Simulation summary

Crystal  Symmetry  System  Theory  Result
sulvanite-type copper niobium sulfide  -  -  DFT (PBE)  isotropic shear modulus μ (Hill approximation) 25.94 GPa; polycrystalline Young's modulus (Hill) 63.92 GPa; c11 93.12 GPa; c12 13.08 GPa; c44 19.27 GPa
trigonal NaAg2Br2I  No. 156  +3% biaxial strain in the (11-20) plane  SevenNet-0 (machine-learned potential)  strain energy 1.004 meV atom⁻¹; average in-plane stress (tensile positive) 0.229 GPa
tin disulfide  -  freestanding sheet, +1.5% biaxial strain in its plane  DFT (PBEsol)  electron affinity (EA) 5.32 eV
monoclinic ordered Na0.5Li0.5AgIn2S4  No. 5  +3% biaxial strain in the (001) plane  DFT (PBEsol)  cell parameter a 8.561 Å; unit-cell edge length b 11.51 Å; unit-cell edge length c 8.076 Å; crystal density 4.013 g/cm³; ⟨dNN⟩ 2.501 Å; shortest In–neighbor distance in the first coordination shell 2.468 Å